formula  symmetry  case  theory  remark  surface energy [J/m²]
strontium copper silicide Sr2CuSi  R3m  (11-20) slab, film thickness 8.3 Å  DFT (PBEsol)  -  0.74
Ag3Cu7  Pmmm  (110) surface, 6.1 Å film  hybrid DFT (HSE06)  doubtful: it includes the strain energy of another functional's geometry  1.16